{"formula": "clean Pt(111)", "case": "one impact of a neutral 6.8 eV Xe atom, incident at 45° from the normal, on a line that passes 1.71 Å from Pt at the top and 0.47 Å from Pt at the top, slab at 0 K, at the moment of the greatest force on the projectile", "xc": "r²SCAN molecular dynamics", "remark": "one trajectory, not a mean", "force F exerted on the projectile [eV/Å]": 8.6, "projectile–nearest Pt distance [angstrom]": 2.24, "projectile depth d below the host's uppermost atom (d < 0 above it) [angstrom]": -2.02, "projectile kinetic energy [eV]": 4.30}
{"formula": "bare W(100)", "case": "one impact of a neutral 15 eV He atom, incident along the normal, on a line that passes 1.45 Å from W at the top and 1.70 Å from W at the top, slab at 0 K, at the moment of the greatest force on the projectile", "xc": "r²SCAN molecular dynamics", "remark": "one trajectory, not a mean", "force F exerted on the projectile [eV/Å]": 36.8, "projectile–nearest W distance [angstrom]": 1.20, "projectile depth d below the host's uppermost atom (d < 0 above it) [angstrom]": 0.53, "projectile kinetic energy [eV]": 1.25}
{"formula": "pristine monoclinic HfO2(-111)", "case": "one impact of a neutral 50 eV Ne atom, incident along the normal, aimed at a point 0.1 Å from the highest Hf atom, on a line that passes 1.69 Å from O at the top and 0.10 Å from Hf 0.9 Å below the top, slab at 0 K, at the moment of the greatest force on the projectile", "xc": "r²SCAN molecular dynamics", "remark": "the pseudopotentials make the closest collision's repulsion too high; one trajectory, not a mean", "force F exerted on the projectile [eV/Å]": 200.6, "projectile–nearest Hf distance [angstrom]": 1.15, "projectile depth d below the host's uppermost atom (d < 0 above it) [angstrom]": -0.22, "projectile kinetic energy [eV]": 0.62}
{"formula": "clean Mo(110)", "case": "one impact of a neutral 25 eV Ar atom, incident along the normal, on a line that passes 0.87 Å from Mo at the top and 0.84 Å from Mo 2.1 Å below the top, slab at 0 K, at the moment of the greatest force on the projectile", "xc": "r²SCAN molecular dynamics", "remark": "one trajectory, not a mean", "force F exerted on the projectile [eV/Å]": 48.0, "projectile–nearest Mo distance [angstrom]": 1.60, "projectile depth d below the host's uppermost atom (d < 0 above it) [angstrom]": -1.19, "projectile kinetic energy [eV]": 7.44}